DFT results

DFT (r2SCAN) run on KNbN2 (Pna21) finished: formation energy = -1.01 eV atom⁻¹